DFT results

PBE0-D3(BJ) predicts that the gas-phase reaction ZnMe2 → ZnMe + Me has a d_reactant(Zn-C), leaving ligand of 1.926 Å, a total Wiberg-Mayer bond order to the leaving ligand of 0.55, a reciprocal of the compliance constant of the bond that breaks of 230 N/m, an atoms-in-molecules (AIM) charge on the leaving ligand in the reactant of -0.41 e and a D_e to unrelaxed fragments of 352 kJ mol⁻¹.